compound & space group & case & theory & remark & result \\
\hline
α-cristobalite SiO2(101) with 4.9 single silanols per nm² & - & band of the rock of CH3 bonded to N (the 3rd highest in wavenumber of 3 such; 4 modes per cell) at the reacting site before the step O-Hf(C5H5)(NMe2)2* → O-HfH(C5H5)(NMe2)* + MeN=CH2 (earlier: HfCp(NMe2)3 binds at O-H and loses NMe2 as HNMe2), 1.6 nm² cell & r2SCAN+rVV10 & such values missed their lab check in r2SCAN+rVV10 & harmonic wavenumber of the lowest mode in the band 1070 cm-1; ν̃_harm of the band's highest-wavenumber component 1104 cm-1; harmonic infrared absorption frequency for surface-normal polarisation 1081 cm-1; harmonic vibrational frequency (E ∥ surface) 1076 cm-1 \\
amorphous oxide of indium, gallium and zinc, metal atomic ratio 1:2:1 & - & - & HSE06 hybrid DFT & a learned potential made the glass; this method's gaps are too narrow, to judge by measurements; larger cells give narrower gaps & computed electronic band gap, tail states included 2.73 eV \\
beta-SiC & - & substitutional rhodium impurity at the carbon site (RhC), charge +1, no free-carrier scattering & PBEsol (partly with r2SCAN force constants) + T-matrix and Boltzmann transport & the same calculation in r2SCAN missed its lab check on dopants that give free carriers; the defect's scattering is probably a little low; may not be converged in the phonon mesh; from a small supercell, whose images affect the defect strongly & lattice thermal conductivity (LTC) with 1 × 10^17 defects/cm^3 at room temperature 481 W/mK; phonon thermal conductivity at room temperature and a defect density of 1 × 10¹⁸ cm⁻³ 468 W/mK; κ$_{L}$ at room temperature with 1 × 10¹⁹ defects/cm³ 393 W/mK; κ$_{ph}$ (T = 300 K, N$_{def}$ = 1 × 10²⁰ cm⁻³) 191 W/mK \\
gas-phase ion-pair formation e⁻ + CH2FCN → CH2FC⁻ (as loosely held pieces) + N⁺ + e⁻ & - & parent molecule: fluoroacetonitrile & ωB97M-V//ωB97X-D3(BJ) & not checked against measurements & 0 K thermochemical limit for the reaction 18.95 eV \\
rupture of the Si–N linkage upon HF$_{2}$⁻ attack on Si(NH$_{2}$)(OH)$_{2}$–NH$_{2}$ (a molecular model of silicon nitride) in aqueous media & - & 3 further explicit waters, etchant at 1 mol/L, an alternative to the lowest path found, associative path & PBE0-D3(BJ)/SMD//B3LYP-D4 & this method missed its lab check; ωB97M-V's Si-N barriers are far below those from measured etch rates & activation free energy at 25 °C (largest rise from the reactants or any earlier minimum) 46.1 kJ/mol \\
β-Si$_{3}$N$_{4}$ & - & substitutional rhodium impurity at the silicon site (RhSi), net spin 2 μB at charge -1 and 3 μB at charge -2 & HSE06 hybrid DFT & - & transition level ε(2-/-) measured from the VBM 3.32 eV; transition level ε(2-/-) measured down from the CBM 2.45 eV \\
diamond-cubic Ge & Fd-3m & Sb on Ge's site next to a vacancy of Ge, net spin 2 μB at charge -1 and 1 μB at charge -2 & HISS & the spin is unsure; from an extrapolated curve; such barriers missed their lab check, and real ones can be far lower & classical thermal barrier for electron capture from the 1D configuration-coordinate model, starting charge state -1 0.27 eV; classical thermal barrier for hole capture from the 1D configuration-coordinate model, starting charge state -2 0.52 eV \\
N in-diffusion at Mo(321) (stepped surface) & - & 1.8 N atoms/nm², from its most stable site up to 2.15 Å deep to that 2.15 to 4.3 Å deep & RPBE + harmonic transition-state theory on rescaled rev-vdW-DF2 geometries and vibrations & - & log10 of the rate coefficient in 1/s at 200 °C 0.3; log10 of the rate coefficient in 1/s at 300 °C 2.5; log10 of the rate coefficient in 1/s at 400 °C 4.1 \\
monoclinic HfO$_{2}$ & - & substitutional ruthenium impurity at the hafnium site (RuHf), net spin 3 μB at charge +1 and 2 μB at charge 0 & HISS & this method missed its lab check & transition level ε(0/+) measured from the VBM 2.02 eV; transition level ε(0/+) measured down from the CBM 4.55 eV \\
Ti(CH$_{3}$)(NH$_{3}$)Cl$_{3}$(ads) → Ti(CH$_{3}$)Cl$_{3}$(ads) + NH$_{3}$(ads) on mixed-terminated (N/Ti) TiN(100) & - & - & RPBE//rev-vdW-DF2 & only an estimate, as no saddle converged & barrier height from the adsorbed reactant to the transition state 0.46 eV \\
non-crystalline In–Ga–Zn oxide with [In]:[Ga]:[Zn] = 3:2:1 & - & O atom (bonded to 2 In, 1 Ga and 1 Zn; to 2 Ga and 1 Zn without the defect; 3.14 Å from the defect) at an O vacancy (charge +2; the missing O was bonded to 2 In and 2 Ga; nearest metals In at 2.2 Å, Ga at 2.2 Å, Ga at 2.3 Å, In at 2.4 Å and In at 3.0 Å) & LAK on r2SCAN geometries & such values missed their lab check; a learned potential made the glass; includes a lasting rearrangement of the glass; the sign means little, as η is near 1 & C_Q(¹⁷O) -2.61 MHz \\
hydroxylated bixbyite In2O3(111), with 3.4 bridging OH per nm² & - & reaction O-H* + Hf(NEtMe)4 → O-Hf(NEtMe)3* + HNEtMe (first ligand exchange), 1.78 nm² cell & r2SCAN+rVV10 & - & net charge of the reacting H atom from Bader analysis of the transition state 0.56 e; net charge of the reacting Hf atom from Bader analysis of the transition state 2.51 e; net charge of the reacting N atom from Bader analysis of the transition state -1.21 e \\